{"formula": "CoAlW2O8", "sg": "P-1", "xc": "r²SCAN+U", "hole mass (at 10° from b) [m_e]": 5.1, "hole mass (at 10° from the normal to the bc plane) [m_e]": 12}
{"formula": "Ruddlesden–Popper Cs2SnI4", "xc": "r²SCAN+rVV10", "hole mass (in the ab plane) [m_e]": 0.082}
{"formula": "K2HfTe3O12", "sg": "R-3m", "xc": "r2SCAN", "hole mass (in the ab plane) [m_e]": 6.0, "hole mass (along c) [m_e]": 1.5}
{"formula": "Np(HPO3)2", "sg": "C2/m", "xc": "r²SCAN+rVV10", "hole mass (along b) [m_e]": 2.3}
{"formula": "AgMn2Cl8", "sg": "P-1", "xc": "r²SCAN+U+rVV10", "hole mass (at 20° from [10−1]) [m_e]": 3.4, "hole mass (at 6° from the normal to the ac plane) [m_e]": 24}
{"formula": "Cs2AmTe3O12", "sg": "R-3m", "xc": "r2SCAN", "hole mass (in the ab plane) [m_e]": 14, "hole mass (along c) [m_e]": 7.9}
{"formula": "C9H16B10N2", "sg": "P-1", "xc": "r²SCAN+rVV10", "hole mass (at 13° from the normal to the ab plane) [m_e]": 3.4, "hole mass (at 14° from a) [m_e]": 14}
{"formula": "Cu5Co19O32", "sg": "Cm", "xc": "r²SCAN+U", "hole mass (along b) [m_e]": 8.1, "hole mass (along a) [m_e]": 22}
{"formula": "AgCuCd2F8", "sg": "P-1", "xc": "r2SCAN", "hole mass (at 3° from a) [m_e]": 11, "hole mass (at 7° from c) [m_e]": 21}
{"formula": "InV9S12", "sg": "R-3", "xc": "r2SCAN", "hole mass (in the ab plane) [m_e]": 3.8, "hole mass (along c) [m_e]": 8.0}
{"formula": "Na4Dy3TmSe8", "sg": "R-3m", "xc": "r²SCAN+rVV10", "hole mass (in the ab plane) [m_e]": 0.53, "hole mass (along c) [m_e]": 2.9}
{"formula": "C9H10AgNO2", "sg": "P21", "xc": "r²SCAN+rVV10", "hole mass (along a) [m_e]": 1.5, "hole mass (along b) [m_e]": 5.2}
{"formula": "LiCaCoF6", "sg": "C2/c", "xc": "r²SCAN+U", "hole mass (along b) [m_e]": 8.6, "hole mass (at 5° from a) [m_e]": 8.7}
{"formula": "Sr2Ga2F10·H2O", "sg": "Cmce", "xc": "r2SCAN", "hole mass (along c) [m_e]": 6.8, "hole mass (along b) [m_e]": 16, "hole mass (along a) [m_e]": 22}
{"formula": "RbMg2Cd2As3", "sg": "R-3m", "xc": "r²SCAN+rVV10", "hole mass (in the ab plane) [m_e]": 0.28, "hole mass (along c) [m_e]": 2.3}
{"formula": "Ag2SnTeSe2", "sg": "Cmc21", "xc": "r²SCAN+rVV10", "hole mass (along c) [m_e]": 0.55, "hole mass (along b) [m_e]": 0.66, "hole mass (along a) [m_e]": 1.8}
{"formula": "Cs3RbRu2O8", "sg": "P-3m1", "xc": "r2SCAN", "hole mass (in the ab plane) [m_e]": 23}
{"formula": "CuSeO3", "sg": "P21/m", "xc": "r²SCAN+rVV10", "hole mass (along b) [m_e]": 3.1, "hole mass (along a) [m_e]": 5.9}
{"formula": "BaBi2Te4", "sg": "Cmcm", "xc": "r²SCAN+rVV10", "hole mass (along a) [m_e]": 1.2, "hole mass (along b) [m_e]": 1.5, "hole mass (along c) [m_e]": 1.8}
{"formula": "C10H14Cl2F5N3Ti", "sg": "C2/c", "xc": "r²SCAN+rVV10", "hole mass (along c) [m_e]": 1.3}
{"formula": "CaZrO3", "sg": "Cmcm", "xc": "r2SCAN", "hole mass (along a) [m_e]": 1.2, "hole mass (along b) [m_e]": 2.0, "hole mass (along c) [m_e]": 4.1}
{"formula": "K3CeF7", "sg": "Cm", "xc": "r2SCAN", "hole mass (along a) [m_e]": 9.6, "hole mass (along b) [m_e]": 9.9}
{"formula": "C8H24FeGe4N2S10", "sg": "I-4", "xc": "r²SCAN+rVV10", "hole mass (in the ab plane) [m_e]": 2.5}
{"formula": "IrAs3O9", "sg": "P-1", "xc": "r2SCAN", "hole mass (at 3° from [011]) [m_e]": 1.7, "hole mass (at 10° from the normal to the bc plane) [m_e]": 19}
{"formula": "RbCoAsCl6", "sg": "C2", "xc": "r²SCAN+U+rVV10", "hole mass (along b) [m_e]": 5.0, "hole mass (at 10° from [10−1]) [m_e]": 5.9, "hole mass (at 18° from [101]) [m_e]": 7.6}
{"formula": "Tl6Br3ClF2", "sg": "C2/m", "xc": "r²SCAN+rVV10", "hole mass (at 5° from the normal to the ab plane) [m_e]": 0.26, "hole mass (at 5° from a) [m_e]": 0.45, "hole mass (along b) [m_e]": 0.67}
{"formula": "BaYAgS3", "sg": "Cmcm", "xc": "r2SCAN", "hole mass (along a) [m_e]": 0.54, "hole mass (along c) [m_e]": 1.2, "hole mass (along b) [m_e]": 1.6}
{"formula": "hexagonal Hg2NBr", "xc": "r²SCAN+rVV10", "hole mass (in the ab plane) [m_e]": 0.82, "hole mass (along c) [m_e]": 1.4}
{"formula": "Rb2MoO2F4", "sg": "Cmc2_1", "xc": "r2SCAN", "hole mass (along a) [m_e]": 4.7, "hole mass (along c) [m_e]": 34}
{"formula": "AuInS2", "sg": "R-3m", "xc": "r2SCAN", "hole mass (in the ab plane) [m_e]": 0.80, "hole mass (along c) [m_e]": 0.44}
{"formula": "LaMoN3", "sg": "P2_1/m", "xc": "r2SCAN", "hole mass (along c) [m_e]": 1.1, "hole mass (along b) [m_e]": 1.2, "hole mass (normal to the bc plane) [m_e]": 2.4}
{"formula": "K4CuAgSb2", "sg": "C2/m", "xc": "r²SCAN+rVV10", "hole mass (at 18° from [101]) [m_e]": 1.6, "hole mass (along b) [m_e]": 2.0, "hole mass (at 3° from [10−1]) [m_e]": 2.5}